SrZnOS (Pca21) was studied in r²SCAN, where its n-type DOS effective mass equals 0.33 m₀, its conduction band effective density of states N_c at 300 K equals 4.7e+18 cm⁻³, its energy difference between the first and second conduction bands equals 0.53 eV, its hole effective mass equals 1.5 m₀, its valence-band density-of-states effective mass equals 1.6 m₀ and its N_v at 300 K equals 4.9e+19 cm⁻³.

Ba3Bi2PtSr (Immm) was studied in HSE, where its theoretical direct gap E_g^dir equals 1.07 eV, its theoretical band gap in the presence of spin-orbit coupling equals 0.21 eV and its theoretical spin-orbit-corrected direct band-gap energy equals 0.77 eV.

ordered Sr0.5Ca0.5At2 (P2/m) was studied in r2SCAN+rVV10, where its convex hull distance ΔE_hull equals 4 meV/atom, its density equals 5.88 g/cm3 and its E_form (SOC) equals -1.473 eV/atom.

Within r2SCAN+U, Ba2Fe2O5 (P4/mmm) is found to have a basal-plane hole effective mass of 0.88 m₀.

Within r²SCAN, BaCaO3Pd (C2/m) is found to have a Ba 5p electron count per atom (filled states) of 5.8, a barium 5p band centre (filled states only, valence band top at zero) of -11.73 eV, a Pd 4d electron count per atom (filled states) of 8.6, a palladium 4d band centre (filled states only, valence band top at zero) of -2.68 eV, an O 2p electron count per atom (filled states) of 5.2 and an oxygen 2p band centre (filled states only, valence band top at zero) of -2.72 eV.

Cs2USBr5 (I4mm) was studied in r2SCAN+U, where its in-plane (ab) electron effective mass equals 4.1 m₀.

Within r²SCAN, CoIn2Pt9 (P4/mmm) is found to have a Co magnetic moment of 2.36 Bohr magnetons.

As2Cd2Eu (P-3m1) was studied in r2SCAN+rVV10, where its Eu 5d partial density of states at the Fermi level per eV per Eu atom equals 0.007, its Eu 4f partial density of states at the Fermi level per eV per Eu atom equals 0.13, its Cd 4d partial density of states at the Fermi level per eV per Cd atom equals 0.001, its As 4s partial density of states at the Fermi level per eV per As atom equals 0.003 and its As 4p partial density of states at the Fermi level per eV per As atom equals 0.017.

As2Ba2OZn2 (C2/m) was studied in r²SCAN, where its valence-band separation E_v1 − E_v2 equals 0.00 eV.

La3Nb8O24 (C2/m) was studied in r²SCAN, where its average Bader charge of La equals 2.19 e, its average Bader charge of Nb equals 2.88 e and its average Bader charge of O equals -1.23 e.

Within r²SCAN, Bi2O8RuY (Cmmm) is found to have an Y-site V_zz of 12.9 ×10²¹ V/m², an asymmetry parameter η of the Y EFG tensor of 0.21, a Bi-site V_zz of 12.0 ×10²¹ V/m², an asymmetry parameter η of the Bi EFG tensor of 0.62, a size of the Bi NMR quadrupolar coupling C_Q of 123 MHz and a highest NQR transition frequency for Bi of 19.8 MHz.

Fe5Ni7 (C2/m) was studied in r²SCAN, where its net magnetization equals 1.69 T and its spin polarisation at the Fermi level equals -54 %.

Within r²SCAN, BaNiS4Sc2 (Cmcm) is found to have a K/μ of 1.83, a longitudinal sound velocity of 5.77 km/s, a transverse sound velocity of 3.25 km/s, a mean sound velocity v_m of 3.61 km/s, a Debye temperature (Θ_D) of 396 K and a minimum lattice thermal conductivity of 0.92 W m⁻¹ K⁻¹.

O8SbSn2Tl (Cmmm) was studied in r²SCAN, where its average QTAIM atomic volume of Tl equals 14.8 Å3, its average QTAIM atomic volume of Sn equals 10.2 Å3, its average QTAIM atomic volume of Sb equals 8.9 Å3 and its average QTAIM atomic volume of O equals 13.2 Å3.

Ba2In2Sb4Sr (C2/m) was studied in r2SCAN+rVV10, where its ρλ product along the least favorable axis equals 383 ×10⁻¹⁶ Ω m².

CuK3O3 (P-1) was studied in r²SCAN, where its average Bader charge of K equals 0.81 e, its average Bader charge of Cu equals 1.13 e and its average Bader charge of O equals -1.18 e.